Simulation summary

formula; symmetry; method; result
Mg4Al3; P63/m; r²SCAN; "Al 3p orbital occupancy per atom 2.8; aluminum 3p band centre (filled states only, Fermi level at zero) -3.28 eV"
Mo2Mn3Si; P6_3/mmc; r²SCAN; "Mo 4d orbital occupancy per atom 5.3; molybdenum 4d band centre (filled states only, Fermi level at zero) -2.40 eV; Mn 3d orbital occupancy per atom 5.8; manganese 3d band centre (filled states only, Fermi level at zero) -2.41 eV; Si 3p orbital occupancy per atom 3.1; silicon 3p band centre (filled states only, Fermi level at zero) -4.21 eV"
CaCuMg6O8; P4/mmm; r2SCAN+U; "Cu 3d orbital occupancy per atom 9.3; copper 3d band centre (filled states only, Fermi level at zero) -4.19 eV; O 2p orbital occupancy per atom 5.4; oxygen 2p band centre (filled states only, Fermi level at zero) -3.54 eV"
Na2EuP4O12; P4/nbm; r²SCAN; "O 2p orbital occupancy per atom 4.6; DOS-weighted average of E − E_VBM over occupied O 2p states -7.89 eV"
SrGdCuTe2S; Cmcm; r2SCAN+rVV10; "Gd 5d orbital occupancy per atom 2.0; Gd 4f orbital occupancy per atom 7.1; DOS-weighted average of E − E_VBM over occupied Gd 4f states -5.23 eV; Cu 3d orbital occupancy per atom 9.8; DOS-weighted average of E − E_VBM over occupied Cu 3d states -2.20 eV; Te 5s orbital occupancy per atom 1.8"
YPt10Bi; Pmmm; r²SCAN; "Y 4d orbital occupancy per atom 1.8; yttrium 4d band centre (filled states only, Fermi level at zero) -3.31 eV; Pt 5d orbital occupancy per atom 9.0; platinum 5d band centre (filled states only, Fermi level at zero) -3.42 eV; Bi 6s orbital occupancy per atom 2.0; bismuth 6s band centre (filled states only, Fermi level at zero) -11.16 eV"
Sr(VO)2(AsO4)2; P2_12_12_1; r2SCAN+U; "V 3d orbital occupancy per atom 2.9; DOS-weighted average of E − E_VBM over occupied V 3d states -3.27 eV; As 4s orbital occupancy per atom 0.5; DOS-weighted average of E − E_VBM over occupied As 4s states -9.58 eV; As 4p orbital occupancy per atom 1.2; DOS-weighted average of E − E_VBM over occupied As 4p states -5.90 eV"
VNi14Zn; P4/mmm; r²SCAN; "V 3d orbital occupancy per atom 3.9; vanadium 3d band centre (filled states only, Fermi level at zero) -2.67 eV; Ni 3d orbital occupancy per atom 8.8; nickel 3d band centre (filled states only, Fermi level at zero) -2.26 eV; Zn 3d orbital occupancy per atom 10; zinc 3d band centre (filled states only, Fermi level at zero) -7.37 eV"
CuPO3F·2H2O; P2_1/c; r2SCAN+U+rVV10; "O 2p orbital occupancy per atom 5.1; DOS-weighted average of E − E_VBM over occupied O 2p states -3.40 eV; F 2p orbital occupancy per atom 5.5; DOS-weighted average of E − E_VBM over occupied F 2p states -5.23 eV"
BiNbO4; Cmc21; r²SCAN; "O 2p orbital occupancy per atom 4.9; DOS-weighted average of E − E_VBM over occupied O 2p states -2.51 eV"
Tl2InUI6; R3; r2SCAN+U; "Tl 6s orbital occupancy per atom 2.0; DOS-weighted average of E − E_VBM over occupied Tl 6s states -5.02 eV; Tl 6p orbital occupancy per atom 0.9; In 5s orbital occupancy per atom 1.9; DOS-weighted average of E − E_VBM over occupied In 5s states -3.35 eV; In 5p orbital occupancy per atom 0.9"
Mg2ZnMoO6; R3; r²SCAN; "Zn 3d orbital occupancy per atom 9.9; DOS-weighted average of E − E_VBM over occupied Zn 3d states -4.56 eV; Mo 4d orbital occupancy per atom 3.3; DOS-weighted average of E − E_VBM over occupied Mo 4d states -4.76 eV; O 2p orbital occupancy per atom 5.1; DOS-weighted average of E − E_VBM over occupied O 2p states -2.65 eV"
Sc8P3Te3Se; R-3m; r²SCAN; "Sc 3d orbital occupancy per atom 1.9; scandium 3d band centre (filled states only, Fermi level at zero) -2.65 eV; P 3p orbital occupancy per atom 4.1; phosphorus 3p band centre (filled states only, Fermi level at zero) -3.63 eV; Te 5s orbital occupancy per atom 1.7; tellurium 5s band centre (filled states only, Fermi level at zero) -12.40 eV"
KHfSe2F; P2_1/m; r2SCAN+rVV10; "F 2p orbital occupancy per atom 5.5; DOS-weighted average of E − E_VBM over occupied F 2p states -5.38 eV"
KBiPo2; R-3m; r2SCAN+rVV10; "K 3p orbital occupancy per atom 6.0; DOS-weighted average of E − E_VBM over occupied K 3p states -13.97 eV; Bi 6s orbital occupancy per atom 2.0; DOS-weighted average of E − E_VBM over occupied Bi 6s states -10.17 eV; Bi 6p orbital occupancy per atom 2.6; DOS-weighted average of E − E_VBM over occupied Bi 6p states -2.65 eV"
monoclinic Li2V2(PO4)3; -; r2SCAN+U; "V 3d orbital occupancy per atom 3.0; DOS-weighted average of E − E_VBM over occupied V 3d states -3.34 eV; P 3p orbital occupancy per atom 1.0; DOS-weighted average of E − E_VBM over occupied P 3p states -6.75 eV; O 2p orbital occupancy per atom 5.0; DOS-weighted average of E − E_VBM over occupied O 2p states -4.51 eV"
Sr2Pt4In3Bi; P-4m2; r²SCAN; "Bi 6s orbital occupancy per atom 1.7; bismuth 6s band centre (filled states only, Fermi level at zero) -11.39 eV; Bi 6p orbital occupancy per atom 3.4; bismuth 6p band centre (filled states only, Fermi level at zero) -3.56 eV"
Pd12Sn3Bi; P4/mmm; r²SCAN; "Pd 4d orbital occupancy per atom 9.4; palladium 4d band centre (filled states only, Fermi level at zero) -3.04 eV; Sn 5s orbital occupancy per atom 1.4; tin 5s band centre (filled states only, Fermi level at zero) -7.88 eV; Sn 5p orbital occupancy per atom 2.4; tin 5p band centre (filled states only, Fermi level at zero) -4.55 eV"
MgIrIn; Pmmm; r²SCAN; "Ir 5d orbital occupancy per atom 8.4; iridium 5d band centre (filled states only, Fermi level at zero) -2.65 eV; In 5s orbital occupancy per atom 1.2; indium 5s band centre (filled states only, Fermi level at zero) -6.37 eV; In 5p orbital occupancy per atom 2.3; indium 5p band centre (filled states only, Fermi level at zero) -3.58 eV"
ZnGaAl; I4mm; r²SCAN; "Zn 3d orbital occupancy per atom 9.9; zinc 3d band centre (filled states only, Fermi level at zero) -7.93 eV; Ga 4s orbital occupancy per atom 1.3; gallium 4s band centre (filled states only, Fermi level at zero) -5.86 eV; Ga 4p orbital occupancy per atom 2.3; gallium 4p band centre (filled states only, Fermi level at zero) -4.47 eV"
RbGdW2O8; C2/c; r²SCAN; "Rb 4p orbital occupancy per atom 6.0; DOS-weighted average of E − E_VBM over occupied Rb 4p states -8.07 eV; Gd 5d orbital occupancy per atom 1.1; DOS-weighted average of E − E_VBM over occupied Gd 5d states -2.57 eV; Gd 4f orbital occupancy per atom 7.1; DOS-weighted average of E − E_VBM over occupied Gd 4f states -1.99 eV"
MgIrCl6; C2; r2SCAN+rVV10; "Ir 5d orbital occupancy per atom 7.1; iridium 5d band centre (filled states only, Fermi level at zero) -3.02 eV; Cl 3p orbital occupancy per atom 5.4; chlorine 3p band centre (filled states only, Fermi level at zero) -2.80 eV"
Y4SbAs2; Cmcm; r2SCAN+rVV10; "Y 4d orbital occupancy per atom 2.1; Sb 5s orbital occupancy per atom 1.5; antimony 5s band centre (filled states only, Fermi level at zero) -9.78 eV; Sb 5p orbital occupancy per atom 3.9; antimony 5p band centre (filled states only, Fermi level at zero) -2.95 eV; As 4s orbital occupancy per atom 1.5"
LiCdPS4; I-4; r²SCAN; "Cd 4d orbital occupancy per atom 10; DOS-weighted average of E − E_VBM over occupied Cd 4d states -7.65 eV; P 3p orbital occupancy per atom 2.8; S 3p orbital occupancy per atom 4.8; DOS-weighted average of E − E_VBM over occupied S 3p states -2.13 eV"
Co2Ta9S6; P-62m; r²SCAN; "Co 3d orbital occupancy per atom 7.8; cobalt 3d band centre (filled states only, Fermi level at zero) -2.69 eV; Ta 5d orbital occupancy per atom 4.0; tantalum 5d band centre (filled states only, Fermi level at zero) -3.09 eV; S 3p orbital occupancy per atom 4.4; sulfur 3p band centre (filled states only, Fermi level at zero) -5.21 eV"
Nb9Te2S3; P2_1/m; r²SCAN; "Nb 4d orbital occupancy per atom 4.3; niobium 4d band centre (filled states only, Fermi level at zero) -2.41 eV; Te 5s orbital occupancy per atom 1.7; tellurium 5s band centre (filled states only, Fermi level at zero) -12.15 eV; Te 5p orbital occupancy per atom 4.1; tellurium 5p band centre (filled states only, Fermi level at zero) -3.90 eV"
C14H23NO2; P-1; r2SCAN+rVV10; "N 2p orbital occupancy per atom 4.0; DOS-weighted average of E − E_VBM over occupied N 2p states -6.72 eV"
Co5Ir3; C2/c; r²SCAN; "Co 3d orbital occupancy per atom 7.7; cobalt 3d band centre (filled states only, Fermi level at zero) -2.68 eV; Ir 5d orbital occupancy per atom 8.0; iridium 5d band centre (filled states only, Fermi level at zero) -3.69 eV"
C13H14BrNO; P2_1; r2SCAN+rVV10; "N 2p orbital occupancy per atom 3.2; DOS-weighted average of E − E_VBM over occupied N 2p states -5.65 eV; Br 4p orbital occupancy per atom 5.0; DOS-weighted average of E − E_VBM over occupied Br 4p states -2.78 eV"
K2NaIrO4; I-4; r²SCAN; "K 3p orbital occupancy per atom 5.9; DOS-weighted average of E − E_VBM over occupied K 3p states -12.89 eV; Ir 5d orbital occupancy per atom 6.4; DOS-weighted average of E − E_VBM over occupied Ir 5d states -4.33 eV; O 2p orbital occupancy per atom 4.9; DOS-weighted average of E − E_VBM over occupied O 2p states -2.98 eV"
Au2InSn2; P21/m; r²SCAN; "Au 5d orbital occupancy per atom 9.6; gold 5d band centre (filled states only, Fermi level at zero) -5.14 eV; In 5s orbital occupancy per atom 1.4; indium 5s band centre (filled states only, Fermi level at zero) -5.18 eV; In 5p orbital occupancy per atom 2.0; indium 5p band centre (filled states only, Fermi level at zero) -3.76 eV"
Sr7PoBr12; R-3; r2SCAN+rVV10; "Po 6p orbital occupancy per atom 5.5; DOS-weighted average of E − E_VBM over occupied Po 6p states -0.22 eV; Br 4p orbital occupancy per atom 5.8; DOS-weighted average of E − E_VBM over occupied Br 4p states -2.01 eV"